beta-Si₃N₄ (space group P6₃/m), (C_N–C_Si) defect complex, charge 0, spin 1/2, on the N site with 3 Si at a mean 1.73 Å, about Cs symmetry, nucleus: C with 3 N at 1.53 to 1.54 Å and 1 C at 1.55 Å, part of the defect, 1.55 Å from the atom with the most spin / HSE06 / principal ¹³C hyperfine value (smallest in size): -31.3 MHz / principal ¹³C hyperfine value (middle in size): -32.6 MHz / principal ¹³C hyperfine value (largest in size): -33.2 MHz / core-polarization part of the isotropic ¹³C hyperfine coupling: 3.52 MHz
4H-SiC, Ni_Si defect, 4H polytype, charge +1, spin 1/2, on the hexagonal site of Si, about Cs symmetry, nucleus: C with 3 Si at 1.87 to 1.88 Å and 1 Ni at 1.94 Å, 1.94 Å from the atom with the most spin / HSE06 / principal ¹³C hyperfine value (smallest in size): 46.1 MHz / principal ¹³C hyperfine value (middle in size): 46.3 MHz / principal ¹³C hyperfine value (largest in size): 124 MHz / core-polarization part of the isotropic ¹³C hyperfine coupling: -26.5 MHz
o-HfO₂ (space group Pca2₁), C_O defect, charge -1, spin 1/2, on the O site with 4 Hf at a mean 2.18 Å, about C1 symmetry, nucleus: C with 4 Hf at 2.13 to 2.21 Å, part of the defect and with the most spin / HSE06 (remark: the electron may be partly the host's own) / principal ¹³C hyperfine value (smallest in size): -28.1 MHz / principal ¹³C hyperfine value (middle in size): -29.2 MHz / principal ¹³C hyperfine value (largest in size): 149 MHz / core-polarization part of the isotropic ¹³C hyperfine coupling: -68.6 MHz
α-quartz SiO₂ (space group P3₂21), (C_O–Ga_Si) defect complex, charge -1, spin 1, about C1 symmetry, nucleus: C with 1 Si at 1.77 Å and 1 Ga at 1.89 Å, part of the defect and with the most spin / HSE06 / principal ¹³C hyperfine value (smallest in size): 30.6 MHz / principal ¹³C hyperfine value (middle in size): 137 MHz / principal ¹³C hyperfine value (largest in size): 142 MHz / core-polarization part of the isotropic ¹³C hyperfine coupling: -81.0 MHz
C (space group Fd-3m), (O_C–V_C) defect complex, charge -2, spin 1, about Cs symmetry, nucleus: C with 3 C at 1.49 to 1.50 Å, 2.69 Å from the atom with the most spin, mean of 2 alike / HSE06 / principal ¹³C hyperfine value (smallest in size): 111 MHz / principal ¹³C hyperfine value (middle in size): 111 MHz / principal ¹³C hyperfine value (largest in size): 192 MHz / core-polarization part of the isotropic ¹³C hyperfine coupling: -29.6 MHz